At the HSE06 level, Mg2Zn2SSe3 [Fmm2] (superlattice with 1/1 periodicity) shows an average distance d_avg from Mg to the 4 nearest atoms of 2.528 angstrom.